First-principles data

PET-OMat-S (machine-learned potential) predicts that InIr₂Mg (P4/mmm, tetragonal) has a formation energy of -0.24 eV per atom.